DFT results

At the r²SCAN level, a neutral N vacancy in HfZr2N (Cmc21) (N-rich) shows a formation energy of 4.2 eV.
At the r²SCAN level, Ir2Fe3 (I4/mmm) shows a volume of 13 Å³/atom.
According to r²SCAN, Ir3Al5 (C2/c) has a volume of 15 Å³/atom.
At the r²SCAN level, the (201) surface of SrCu3Si2 (C2/m) shows a surface energy of 0.9 J/m2.